First-principles data

crystal & case & theory & defect's formation energy in mid-gap, under the growth that favours it [eV] & interstitial's formation energy in mid-gap, from its element [eV] \\
\hline
orthorhombic LaGaO$_3$ & Ag$_\text{i}$ center & the study of a defect (r²SCAN, against HSE06's band edges) & 6.61 & 6.61 \\